First-principles data

At the r²SCAN+rVV10 level, benzaldehyde adsorbed on Si(100)-(2×1), with one Cl on each dimer atom (molecularly adsorbed at 0.85 per nm²) (remark: not checked against measurements; at best metastable, as a reacted form is lower in r2SCAN+rVV10) shows an Ead (negative values indicate attraction to the surface) of -0.41 eV.

According to HSE06-D3//r²SCAN+rVV10, ZnEt2 adsorbed on bare amorphous InGaZnO4 (molecularly adsorbed at 0.86 per nm²) (remark: not checked against measurements; one small patch, and a learned potential made the glass; at best metastable, as a reacted form is lower in r2SCAN+rVV10) has an Ead (negative values indicate attraction to the surface) of -1.66 eV.

According to vdW-DF2, HF/Al(111), clean surface (molecularly adsorbed at 0.91 per nm²) (remark: the same calculation in r2SCAN+rVV10 missed its lab check) has an Ead (negative values indicate attraction to the surface) of -0.16 eV.

At the RPBE//rev-vdW-DF2 level, CH2CCH2 adsorbed on Co(0001) (remark: the same calculation in rev-vdW-DF2 missed its lab check; the program warned about an electronic state) shows an adsorption energy, with more negative values meaning stronger binding of -0.64 eV and a formation energy (reference species: CH4(g), H2(g)) of 4.21 eV.

At the rev-vdW-DF2//r²SCAN+rVV10 level, HCl on the AlN(0001) surface with 3/4 ML NH2 and 1/4 ML NH3 on the top Al atoms (molecularly adsorbed at 1.00 per nm²) (remark: not checked against measurements; the slab has an unscreened polarization field; at best metastable, as a reacted form is lower in r2SCAN+rVV10) shows an Ead (negative values indicate attraction to the surface) of -0.14 eV.

At the ωB97M-V//r²SCAN+rVV10 level, (benzene)(1,3-cyclohexadiene)ruthenium adsorbed on hydroxylated anatase TiO2(001), with 4.7 terminal OH per nm² (molecularly adsorbed at 0.78 per nm²) (remark: not checked against measurements; the real surface's reconstruction is left out) shows an Ead (negative values indicate attraction to the surface) of -0.92 eV.

At the RPBE-D3//r²SCAN+rVV10 level, AsH3 on wurtzite-type ZnO(10-10) bearing 3.0 singly coordinated OH, 3.0 bridging OH and 3.0 molecular H2O per nm² (molecularly adsorbed at 0.75 per nm²) (remark: not checked against measurements) shows an Ead (negative values indicate attraction to the surface) of -0.34 eV.

At the rev-vdW-DF2//r²SCAN+rVV10 level, HBr adsorbed on a bare GaAs(110) slab (molecularly adsorbed at 0.74 per nm²) (remark: the same calculation in r2SCAN+rVV10 missed its lab check; at best metastable, as a reacted form is lower in r2SCAN+rVV10) shows an Ead (negative values indicate attraction to the surface) of -0.31 eV.

At the RPBE//rev-vdW-DF2 level, adsorbed HCp on the (110) surface of RhAl terminated by both aluminum and rhodium (remark: the same calculation in rev-vdW-DF2 missed its lab check) shows an adsorption energy, with more negative values meaning stronger binding of -0.42 eV and a formation energy (reference species: CH4(g), H2(g)) of 6.08 eV.

At the optB88-vdW//rev-vdW-DF2 level, F* on Ir(211) with 11.0 pre-adsorbed O* per nm² (1.09 nm² surface supercell) (remark: the same calculation in rev-vdW-DF2 missed its lab check on clean surfaces; the search may have missed a lower arrangement of the layer) shows an adsorption energy, with more negative values meaning stronger binding of -3.29 eV and a change in E_ads with respect to the pristine surface (positive = less strongly bound) of 0.93 eV.

According to rev-vdW-DF2//r²SCAN+rVV10, SiCl4 adsorbed on the clean adatom–rest-atom reconstructed Ge(111)-(2×2) surface (molecularly adsorbed at 0.60 per nm²) (remark: the same calculation in r2SCAN+rVV10 missed its lab check; at best metastable, as a reacted form is lower in r2SCAN+rVV10) has an Ead (negative values indicate attraction to the surface) of -0.44 eV.

At the rev-vdW-DF2 level, aniline adsorbed on bare Pd(111) (coverage 0.95 per nm², intact) (remark: the same calculation in r2SCAN+rVV10 missed its lab check) shows an Ead (negative values indicate attraction to the surface) of -2.22 eV.